DFT results

## aqueous conversion of [Cu(NH3)2(H2O)4]²⁺ (octahedral, doublet) to [Cu(NH3)2(H2O)3]²⁺ (square pyramidal, doublet), atom balance closed with H2O(liq)
PBE0-D3(BJ)/SMD//B3LYP-D4 with no outer waters results
remark: not checked against measurements
standard Gibbs energy change (ΔG°, 25 °C): 3.9 kJ/mol